Crystal	Space group	Case	Functional	Remark	Result
W(110) slab, initially bare, with Br surface coverage of 1.2 atoms per square nanometre	-	0.85 nm² cell	r²SCAN+rVV10	from a provisional projection	initial mean ICOHP of intact W–W backbonds, surface W later bonded to 1 added Br -2.60 eV; mean ICOHP of the intact W–W back bonds after modification, for surface W bonded to 1 added Br -2.45 eV
amorphous indium gallium zinc oxide with an atomic ratio of In:Ga:Zn = 1:1:4	-	In atom (bonded to 6 O; 2.70 Å from the defect) at an O vacancy holding two H (charge +2; as one H on metal and a hydroxyl; the missing O was bonded to 2 In and 2 Zn; nearest metals In at 1.9 Å, Zn at 2.1 Å, Zn at 2.2 Å, Ga at 3.1 Å and In at 3.2 Å)	r2SCAN meta-GGA	not checked against measurements; a learned potential made the glass; without the cell's charged background, about 0.2 eV higher per unit of positive charge; with the core hole its sign may differ	In 1s binding energy shift in the initial-state approximation, relative to the In mean in the pristine film 0.15 eV; In 1s BE shift (initial state only, same atom, defective minus pristine) 0.34 eV
beta-gallia	-	P-on-O substitution (P_O), on the O site with 3 Ga neighbours at a mean 1.91 Å, net spin 0 μB at charge +3 and 1 μB at charge +2, in a metastable form at charge +3	r2SCAN meta-GGA	it has rearranged away from the named sites; one charge is never the lowest (negative U); such values missed their lab check	E_rel (q = +3, from the q = +2 geometry) 2.14 eV; Huang–Rhys factor on the q = +3 potential energy surface, starting from the q = +2 structure 33; effective vibrational energy ħΩ of the charge +3 state along the +3/+2 configuration coordinate 63 meV; effective vibrational energy ħΩ of the charge +2 state along the +3/+2 configuration coordinate 34 meV
4H-carborundum	P63mc	complex formed by antisite Si on the C sublattice and a vanadium-on-Si substitution, 4H polytype, charge +2, spin 1/2, on the hexagonal site of C and the hexagonal site of Si, about Cs symmetry, nucleus: Si with 4 C at 1.88 to 1.90 Å, 3.59 Å from the atom with the most spin, mean of 2 alike	PBEsol on HSE06 geometries	-	spin density integrated over the atom's Voronoi cell 0.007 electrons
a free-standing (-111) film of 6 cation layers cut from monoclinic (P21/c) Hf0.5Zr0.5O2	-	Hf and Zr in alternate planes, bare, doped with 2 In for Hf and 1 O vacancy per 44 Å² cell, dopants in the middle layers	PBEsol on r²SCAN+rVV10 geometries	not checked against measurements	E_sol per In (bixbyite In2O3 → monoclinic HfO2) 0.993 eV per In; vacuum-level step change abs(ΔE_vac(doped) − ΔE_vac(undoped)) 0.13 eV
Si(100)-(2×1), with one F on each dimer atom	-	etch step (*Si)2(*SiF)SiF → the surface without it + SiF2(g) (SiF2 leaving, with its neighbour's F; biaxially strained by +2%), 1.23 nm² cell	HSE06-D3(BJ)//r²SCAN+rVV10	r2SCAN+rVV10 missed its lab check on barriers; for the first to leave a perfect terrace	activation energy barrier 4.78 eV; reverse activation barrier measured from an intermediate state 0.55 eV; largest forward energy span between any two states of the reaction profile, including desorption 5.23 eV
Pmc21 MgZnO2 doped with 1.3×10^21 cm^-3 W on Mg sites (6.25% substitution)	-	ordered alloy, periodic array of neutral dopants, at the undoped r2SCAN lattice, site symmetry m, no spin-orbit coupling	TASK on r²SCAN geometries	not checked against measurements; another form is close in energy, and other methods may prefer it	computed centroid of the lowest majority-spin in-gap impurity band above the VBM 2.56 eV; computed bottom of the lowest majority-spin impurity band in the gap, above the valence band edge 2.35 eV; computed EIB,top − E_VBM for the lowest majority-spin in-gap impurity band 2.63 eV; occupied fraction of the lowest majority-spin defect band in the energy gap 100 %; W weight of the lowest majority-spin impurity band in the band gap 56 %; percentage of the lowest majority-spin in-gap impurity band on the neighbors of W 18 %
diffusion of subsurface H toward the Al-terminated NiAl(100) surface	-	the most weakly bound atom of an adsorbed layer of 10.6 H atoms/nm² (7 per cell), with the others left on the surface, from its most stable site 2.15 to 4.3 Å deep to that up to 2.15 Å deep, no tunneling	rev-vdW-DF2 + harmonic transition-state theory	not checked against measurements	log₁₀(k/s⁻¹) at 200 °C 7.2; log₁₀(k/s⁻¹) at 300 °C 8.2; log₁₀(k/s⁻¹) at 400 °C 8.9
MoS2 monolayer missing one top S in every 16	-	etch step XeF2(g) → F (held as an anion, near the surface but with no covalent bond to it) + F (on 3 Mo) + Xe (near the surface, with no covalent bond to it) (XeF2 breaking its Xe-F bond), 1.40 nm² cell	HSE06-D3(BJ)//r²SCAN+rVV10	not checked against measurements; its electronic state is in doubt	E(product) − E(separated reactants) -2.17 eV
bare (110)-oriented Mo	-	band of the bend of CH bonded to two C and N (the higher in wavenumber of 2 such; 2 modes per cell) at the reacting site after the step SiH3(NiPr2) → SiH3* + NiPr2*, 1.1 nm² cell	rev-vdW-DF2	not checked against measurements; the product may have lower forms	per-cell infrared absorption intensity for light polarized normal to the surface 7.3 km/mol
unsupported 6-cation-layer Hf0.5Zr0.5O2 (101) slab cleaved from the tetragonal P42/nmc phase	-	indexed on a 3.6 × 3.6 × 5.2 Å cell, Hf and Zr in alternate planes, with 2 H2O taken up on each face, doped with 2 N for O and 1 O vacancy per 45 Å² cell, dopants in the second cation layer at the face with the higher vacuum level before doping	r²SCAN on r²SCAN+rVV10 geometries	not checked against measurements; includes a lasting rearrangement of the host; sensitive to the arrangement of H	doping-induced change in the work function difference between faces (initially higher vacuum-level face minus initially lower) -1.11 eV
amorphous Ga-Zn mixed oxide with a molar Ga-to-Zn ratio of 5:1	-	Zn atom (bonded to 5 O at 2.01 to 2.17 Å), defect-free, quenched sample 4	r²SCAN with semicore states	such values missed their lab check; a learned potential made the glass	⁶⁷Zn quadrupolar coupling constant C_Q 15.2 MHz
α-cristobalite SiO2(101) surface with 4.9 single silanol groups per nm²	-	O atom (bonded to C and Zr; one of 4 alike) of intact adsorbed Zr(OiPr)4, coverage 0.61 per nm²	r²SCAN ΔSCF on r²SCAN+rVV10 geometries	not checked against measurements; at best metastable, as a reacted form is lower	core-level O 1s binding-energy shift (relative to O bonded to C and Zr in gaseous Zr(OiPr)4) -0.16 eV; initial-state part of the O 1s shift (relative to O bonded to C and Zr in gaseous Zr(OiPr)4) 0.42 eV; final-state (screening) part of the O 1s shift (relative to O bonded to C and Zr in gaseous Zr(OiPr)4) -0.58 eV
H_i in a-In-Mg-O (In:Mg = 5:1)	-	charge -1, with H bonded to In at 1.75 Å, In at 2.31 Å, and 2.45 Å from the nearest O	r2SCAN meta-GGA	a learned potential made the glass; this method's wavenumbers just missed their lab check	top harmonic frequency among the H vibrations 1710 cm⁻¹; net atomic charge of H from Bader analysis -0.41 e
wurtzite aluminium nitride	P63mc	Be–Zn complex (Be_Al–Zn_Al), charge -1, spin 1/2, about Cs symmetry, nucleus: Zn with 4 N at 1.96 to 2.24 Å, part of the defect, 2.24 Å from the atom with the most spin	r²SCAN on HSE06 geometries	the isotropic part lacks core polarization	a_iso(⁶⁷Zn) -45.4 MHz; ⁶⁷Zn anisotropic hyperfine constant b (A∥ = a + 2b) 8.92 MHz
amorphous In-Ga mixed oxide with a molar In-to-Ga ratio of 1:2	-	O atom (bonded to 2 Ga; 3.90 Å from the defect) at an O vacancy (charge +2; the missing O was bonded to 1 In and 2 Ga; nearest metals Ga at 2.0 Å, Ga at 2.1 Å, In at 2.2 Å, Ga at 3.3 Å and Ga at 3.5 Å)	HSE06 on r²SCAN geometries	such values missed their lab check; a learned potential made the glass	nuclear quadrupole coupling constant C_Q of ¹⁷O 4.71 MHz
(10-10)-oriented β-Si3N4 with 4.5 NH2 and 4.5 NH surface species per nm²	-	band of the antisymmetric C-H stretch of CH3 bonded to N (the 2nd highest in wavenumber of 3 such; 4 modes per cell) at the reacting site after the step N-H* + Hf(NMe2)4 → N-Hf(NMe2)3* + HNMe2, 1.3 nm² cell	r²SCAN+rVV10	the product may have lower forms	average length of the bonds undergoing the stretching vibration 1.103 Å; Cartesian force constant of the bonded pair projected onto the bond axis 26.7 eV/Å²
an adlayer of atomic Ni on Ni/Si-terminated NiSi(010) (axes b < a < c)	-	1.16 nm² cell	r²SCAN+rVV10//rev-vdW-DF2	not checked against measurements; the surface itself rearranges; at best metastable in rev-vdW-DF2; lies above a mixture of thinner and denser layers in rev-vdW-DF2; may include the slab's own magnetism; may be far too high, as forms that rebuild the surface were set aside	E_form per adsorbate (mean, 20.8 nm⁻², μ_Ni = bulk Ni) 0.11 eV
MoOCl4(ads) on Mo3Si(110) (Si-term., 3.0 N(CH3)2/nm² preadsorbed)	-	1.35 nm² cell	rev-vdW-DF2	-	shortest bond from adsorbate Mo to surface Mo 2.52 Å; shortest Mo–Si bond length between adsorbate and surface 2.52 Å; shortest Cl–Mo bond length between adsorbate and surface 2.49 Å; shortest Cl–Si bond length between adsorbate and surface 2.25 Å; shortest O–Si bond length between adsorbate and surface 1.70 Å; shortest O–Mo bond length between adsorbate and surface 2.14 Å
bare cubic TaN(100), distorted	-	C atom (bonded to H and 2 C, and to Ta of the surface; one of 2 alike) of intact adsorbed thiophene, coverage 0.65 per nm²	PBEsol ΔSCF on r²SCAN+rVV10 geometries	not checked against measurements; the thin slab distorts; the surface is metastable, as it has a lower form; the slab is probably too thin, so it may be 0.4 eV off	core-level C 1s binding-energy shift (relative to C bonded to H and 2 C in gaseous thiophene, after adding the adsorbate-free surface's work function) -2.21 eV
bare (110)-oriented Ta	-	band of the C-H stretch of CH bonded to two C and two Ta (4 modes per cell) at the reacting site after the step RuCp2 → Ru(C5H5)* + C5H5*, 1.2 nm² cell	r²SCAN+rVV10	such values missed their lab check in r2SCAN+rVV10; the product may have lower forms	min. harmonic freq. in the band 3046 cm⁻¹; maximum harmonic wavenumber among the band's modes 3072 cm⁻¹
hydroxylated anatase TiO2(001) at a terminal OH coverage of 4.7 nm⁻²	-	surface Ti atom (bonded to 5 O, and to N of the adsorbate; 1.6 Å below the adsorbate-free surface's top heavy atom) beside intact adsorbed BuNH2, coverage 0.78 per nm²	r²SCAN+rVV10	the real surface's full reconstruction is left out; at best metastable, as a reacted form is lower	shortest Ti–O bond 1.83 Å; maximum bond distance r_max(Ti–O) 2.02 Å; titanium–nitrogen bond distance to the adsorbate 2.25 Å
gas-phase silylation reaction SiF4 + Si2Cl6 → SiCl3SiF3 + SiCl3F	-	-	ωB97M-V//ωB97X-D3(BJ)	not checked against measurements	enthalpy of reaction at 298 K 20.9 kJ mol⁻¹; ΔrG(100 °C, 1 bar) 12.0 kJ mol⁻¹; ΔrG(200 °C, 1 bar) 9.4 kJ mol⁻¹; ΔrG(300 °C, 1 bar) 6.6 kJ mol⁻¹; ΔrG(400 °C, 1 bar) 3.8 kJ mol⁻¹
gaseous Ir(PF3)2	-	name: bis(trifluorophosphine)iridium	G0W0@ωB97X-D3(BJ)//ωB97X-D3(BJ)	not checked against measurements	electron binding energy of occupied level 7, numbered downward from the highest with degenerate levels taken together 10.5 eV; electron binding energy of occupied level 8, numbered downward from the highest with degenerate levels taken together 10.8 eV; electron binding energy of occupied level 9, numbered downward from the highest with degenerate levels taken together 13.8 eV; electron binding energy of occupied level 10, numbered downward from the highest with degenerate levels taken together 14.2 eV; electron binding energy of occupied level 11, numbered downward from the highest with degenerate levels taken together 14.2 eV; electron binding energy of occupied level 12, numbered downward from the highest with degenerate levels taken together 14.6 eV